First-principles data

hydroxylated anatase TiO2(001), with 4.7 terminal OH per nm², surface Ti atom (bonded to 5 O, and to Cl of the adsorbate; 1.6 Å below the adsorbate-free surface's top heavy atom; one of 3 alike) beside intact adsorbed ZrCl4, coverage 0.78 per nm²
functional: r²SCAN ΔSCF on r²SCAN+rVV10 geometries
remark: its lab check passed, but had no case like this; the real surface's full reconstruction is left out; its calibration, in a metal, may not carry over; less sure, as electrons probably drifted into a level that the hole pulls down; less sure for a transition metal in a compound
binding energy Eb of the titanium 2p3/2 level with respect to the vacuum level of the surface without adsorbates (calibrated to one measured line): 463.35 eV

clean C54-TiSi2(001) slab, surface Ti atom (bonded to 8 Si, and to Cl and Mo of the adsorbate; level with the adsorbate-free surface's top heavy atom; one of 2 alike) beside reacted MoCl5 (split into Cl3Mo (on Si and Ti) and 2 × Cl (on Ti)), 0.64 nm⁻² coverage
functional: r²SCAN ΔSCF on r²SCAN+rVV10 geometries
remark: its lab check passed, but had no case like this; the thin slab distorts; the surface is metastable, as it has a lower form; may be in another magnetic state; its calibration, in a metal, may not carry over; other products may be lower; may include a change of magnetic state
Ti 2p3/2 binding energy (referenced to the Fermi level, calibrated to one measured line): 453.58 eV